Computed values

compound; symmetry; case; theory; remark; result
WMoSe₂Te₂; P-6m2, no. 187; neutral Mo-on-W antisite defect, under -0.75% of biaxial strain in the (0001) plane (on the ordered crystal's own axes), 24-atom cell, from the pure elements; r2SCAN+rVV10; doubtful: it includes the strain energy of another functional's geometry; ΔEf -0.7 eV
E-phase TiNiSi(100) surface; -; 9.1 Å film; r²SCAN; -; WF 4.8 eV